Simulation summary

the gas-phase dissociative electron attachment e⁻ + GaH2(OSiMe3) → GaH2⁻ + OSiMe3 was studied in CCSD(T)//ωB97X-D3(BJ) (remark: not checked against measurements), where its thermochemical threshold energy at 0 K equals 3.73 eV.

HfCl4 adsorbed on a full inhibitor layer of diethyl sulfide (bound by Et2S → C2H5S* + C2H5*; 2.5 per nm²), less one molecule per cell, on bare ruthenium(0001) (lateral cell area 1.57 nm², under 10 Pa of gas) was studied in transition-state theory on r²SCAN+rVV10 (remark: not checked against measurements; with estimated vibrations), where its log10 of the equilibrium fractional coverage by the intact molecule, ignoring reactions (250 °C) equals 0.0.

Within optB88-vdW//rev-vdW-DF2, the reaction CH2CC* → CHCC* + H* on W(110) (remark: not checked against measurements) is found to have a reaction energy (each species adsorbed separately) of -0.18 eV.

gaseous Ru(CO)3(py) (name: tricarbonyl(pyridine)ruthenium) was studied in B2GP-PLYP-D3(BJ)//ωB97X-D3(BJ) (remark: not checked against measurements), where its vertical ionization energy equals 7.68 eV, its adiabatic ionization energy equals 6.82 eV, its vertical electron affinity equals 0.56 eV, its adiabatic electron affinity equals 0.96 eV and its anion vertical detachment energy equals 1.10 eV.

Within HSE06, the complex formed by tungsten at the indium position and a missing gallium atom (WIn–VGa) in GaInO4Zn in #10 (Ga and Zn ordered in rows, charge +2, spin 1, on the In site with 6 O at a mean 2.19 Å, about C1 symmetry, nucleus: Zn with 4 O at 1.92 to 2.00 Å, 4.09 Å from the atom with the most spin) (remark: the isotropic part lacks core polarization) is found to have a principal ⁶⁷Zn hyperfine value (smallest in size) of -10.4 MHz, a principal ⁶⁷Zn hyperfine value (middle in size) of -15.1 MHz and a principal ⁶⁷Zn hyperfine value (largest in size) of -15.7 MHz.

Ga-doped wurtzite Al0.67Sc0.33N with Ga on 8.33% of cation sites ((0001) epitaxial film, 0% biaxial strain, alloy modeled by one Al28Sc16Ga4N48 SQS) was studied in r²SCAN+rVV10, where its volume per cation site equals 23.19 Å³, its c/a ratio equals 1.537, its mean internal parameter u equals 0.3938 and its mean in-plane stress (positive if tensile) equals 0.0 GPa.

Within CCSD(T)//ωB97X-D3(BJ), the gas-phase dissociative electron attachment e⁻ + GaMe2(NSi2H6) → GaMe(NSi2H6)⁻ + CH3 (remark: not checked against measurements) is found to have a thermochemical threshold energy at 0 K of 1.42 eV.

a two-atom system of uncharged Zr and La in free space (lowest-energy state found, classical scattering from the repulsive branch, as a function of c.m. collision energy) was studied in scalar-relativistic ωB97M-V (remark: not checked against measurements), where its momentum-transfer cross section (at 100 eV) equals 5.54 Å², its momentum-transfer cross section (at 300 eV) equals 3.53 Å², its momentum-transfer cross section (at 1000 eV) equals 1.93 Å² and its momentum-transfer cross section (at 3000 eV) equals 1.04 Å².

One impact of a neutral 25 eV Ar atom on fluorinated (-111)-oriented surface of monoclinic-phase HfO2 with fluorine at 18.3 atoms per square nanometre (incident along the normal, aimed at a point 0.1 Å from the middle of the widest gap between the top atoms, on a line that passes 1.73 Å from F 1.0 Å above the top and 1.85 Å from F 0.3 Å above the top, slab at 0 K) was studied in r²SCAN molecular dynamics (remark: not checked against measurements; one trajectory, not a mean), where its number of the slab's bonds left broken (between the atoms that remain, after relaxing) equals 1 and its number of new bonds in the slab (between the atoms that remain, after relaxing) equals 0.00.

Within PBE0-D3(BJ)/SMD//B3LYP-D4 with no outer waters, the aqueous equilibrium [Cu(C2O4)(H2O)]⁻ + C2O4²⁻ ⇌ [Cu(C2O4)2]³⁻ + H2O (ligand, in any protonation state: oxalate) (remark: the same calculation in ωB97M-V/SMD missed its lab check; the method's mean absolute error on like measurements is 8.8 log units) is found to have a log10 of the binding constant at 25 °C of 2.8.

Within harmonic transition-state theory on r²SCAN+rVV10//rev-vdW-DF2, the reaction Al(CH3CH(CH2)CH3)2(CH3)* → Al(CH3CH(CH2)CH3)2* + CH3* on Al-terminated Al3Ti(110) (remark: the same calculation in rev-vdW-DF2 missed its lab check on barriers; no saddle, as the path falls straight to the products; further bonds break past the saddle) is found to have a log10 of the forward rate constant in s⁻¹ (200 °C) of 12.5, a log10 of the forward rate constant in s⁻¹ (300 °C) of 12.4, a log10 of the forward rate constant in s⁻¹ (400 °C) of 12.4, a log10 of the backward rate constant in s⁻¹ (300 °C, per site at unit coverages) of 8.8 and a log10 of the reaction probability per collision from the gas (300 °C) of 0.0.

Within r²SCAN+rVV10, a free-standing (001) film of 2 cation layers cut from monoclinic (P21/c) ZrO2 (in-plane lattice relaxed, with areas as cut, bare) (remark: not checked against measurements; the film left that phase as it relaxed, and what it became depends on the search) is found to have an effective coordination number in cation layer 1 (counted from the surface, mean of both faces) of 4.9.

Within DD-PBE0 on HSE06 geometries, aluminum at the titanium position (AlTi) in anatase (O2Ti) (charge 0, spin 1/2, about Cs symmetry, nucleus: O with 3 Ti at 1.92 to 2.00 Å, 2.72 Å from the atom with the most spin, mean of 2 alike) (remark: a lower, rearranged state exists) is found to have an isotropic ¹⁷O hyperfine coupling a of -7.94 MHz, an axial ¹⁷O hyperfine coupling b (A∥ = a + 2b) of -7.26 MHz, a quadrupole coupling eQVzz/h of ¹⁷O of -1.10 MHz and a net spin on the atom (in its Voronoi cell) of 0.042 electrons.

A free-standing 1.84 nm thick (110) film of CuAl2 in I4/mcm (17 atomic layers, both faces Al-terminated and cut 1.35 Å above the next Al layer, 300 K, current along [001], by projection on atomic spheres) was studied in r2SCAN, where its share of the ballistic conductance (layer 7 from the top, Cu) equals 13.0 %, its share of the ballistic conductance (layer 8 from the top, Al) equals 2.5 % and its share of the ballistic conductance (layer 9 from the top, Al) equals 5.3 %.

aqueous [Ga(H2PO2)(H2O)5]²⁺ (octahedral, singlet, ligand bound by 1 O; ligand, in any protonation state: hypophosphite) was studied in ωB97M-V/SMD//B3LYP-D4 with no outer waters, where its HOMO energy equals -10.870 eV, its LUMO energy (may be a diffuse state) equals 0.235 eV, its continuum solvation energy equals -1011.9 kJ/mol and its dipole moment (about the center of mass) equals 17.07 D.

The recoil ejection of NH2 from the surface of amorphous Si2N2O with 1.7 NH2, 3.4 OH and 3.4 NH per nm² (kick along the outward normal to the group NH2 as a whole, which has 1 N-Si bond to the surface and whose N lies 0.66 Å below the highest atom, 1.18 nm² cell at 0 K, one trajectory after a recoil of 5.7 eV) was studied in r²SCAN molecular dynamics (remark: a learned potential made the glass), where its force pulling the NH2 back (at 6.81 fs) equals 4.57 eV/Å, its force pulling the NH2 back (at 15.41 fs) equals 3.45 eV/Å, its force pulling the NH2 back (at 28.91 fs) equals 1.19 eV/Å and its force pulling the NH2 back (at 49.91 fs) equals 0.51 eV/Å.